Computed values

Formula; Theory; Remark; Bond dissociation energy at 0 K [eV]
the gas-phase dissociation Cr(CO)4(SMe2) → Cr(CO)4 + Me2S; PBE0-D3(BJ)//ωB97X-D3(BJ); not checked against measurements; 1.57
gas-phase dissociation CrO2Et2 → Cr(O)Et2 + O; CCSD(T)//ωB97X-D3(BJ); "not checked against measurements; some of this molecule's thresholds have a large triples correction"; 5.77